| Compound | System | Functional | Result |
|---|---|---|---|
| MoOCl4 + GeH4 → MoH(O)Cl3 + GeH3Cl ligand-exchange transition state in the gas phase | singlet path | ωB97X-D3(BJ) | Mo-Cl distance (breaking bond) 2.57 Å; Mo-Cl Mayer bond order (breaking bond) 0.63; Ge-H distance (breaking bond) 1.74 Å; Ge-H Mayer bond order (breaking bond) 0.35; Mo-H distance (forming bond) 1.77 Å; Mo-H Mayer bond order (forming bond) 0.53 |
| intermediate in the gas-phase exchange of ligands between MoCl4 and Al(C2H5)3 to give Mo(C2H5)Cl3 and Al(C2H5)2Cl | triplet, with both the old and the new bonds | ωB97X-V | Mo-Cl distance (bond that the reaction breaks) 2.63 Å; Mo-Cl Mayer bond order (bond that the reaction breaks) 0.49; Al-C distance (bond that the reaction breaks) 2.12 Å; Al-C Mayer bond order (bond that the reaction breaks) 0.47; Mo-C distance (bond that the reaction forms) 2.28 Å; Mo-C Mayer bond order (bond that the reaction forms) 0.67 |
| gas-phase conversion of MoCl3I to MoCl2I2 via protonolysis by HI with release of HCl | - | ωB97X-D3(BJ) | Mo-Cl distance (reacting bond in the first reactant) 2.22 Å; Mo-Cl Mayer bond order (reacting bond in the first reactant) 1.12; Hirshfeld charge on the Mo in the first reactant 0.54 e; H-I distance (reacting bond in the second reactant) 1.61 Å; H-I Mayer bond order (reacting bond in the second reactant) 0.99 |
| gas-phase adduct of MoO(NH2)2Cl2 with NH3 preceding protonolysis to MoO(NH2)3Cl and HCl | singlet | ωB97X-D3(BJ) | Mo-Cl distance (bond that the reaction breaks) 2.48 Å; Mo-Cl Mayer bond order (bond that the reaction breaks) 0.87; H-N distance (bond that the reaction breaks) 1.02 Å; H-N Mayer bond order (bond that the reaction breaks) 0.95; Mo-N distance (bond that the reaction forms) 2.29 Å; Mo-N Mayer bond order (bond that the reaction forms) 0.47 |